compound  symmetry  case  method  remark  E_surf [J/m2]
BiGaO3  P21/c  (001) surface, 15.1 Å thick layer  HISS+SOC  doubtful: it includes the strain energy of another functional's geometry  0.43
RhAuCu2  P4/mmm  (110) surface, 5.8 Å thick layer  TM  doubtful: it includes the strain energy of another functional's geometry  2.09